## Mg2Ni4AsP3 in Amm2
PBEsol results
remark: without LO-TO splitting
highest-frequency Γ mode without LO–TO splitting: 493 cm-1

## CaCu in Cmcm, on the lattice of SrCu
PBEsol results
remark: without LO-TO splitting
highest-frequency Γ mode without LO–TO splitting: 181 cm-1

## ScInN2 (scandium indium nitride) in No. 65
PBEsol results
remark: without LO-TO splitting
highest-frequency Γ mode without LO–TO splitting: 548 cm-1

## B2 O6 Pt1 Sr1 in No. 148
r²SCAN results
remark: without LO-TO splitting
highest-frequency Γ mode without LO–TO splitting: 1277 cm-1

## Mn2Sb (manganese antimonide) in No. 129
PET-OMat-S (machine-learned potential) results
remark: not the ground state; without LO-TO splitting
highest-frequency Γ mode without LO–TO splitting: 245 cm-1

## TiCu3 in P4/mmm
SG4 results
remark: without LO-TO splitting
highest-frequency Γ mode without LO–TO splitting: 269 cm-1

## LiRh in P-6m2
PBEsol results
remark: without LO-TO splitting
highest-frequency Γ mode without LO–TO splitting: 433 cm-1

## TaNb7 in P4/mmm, on the lattice of TaW7
MACE-MPA-0 (machine-learned potential) results
remark: without LO-TO splitting
highest-frequency Γ mode without LO–TO splitting: 260 cm-1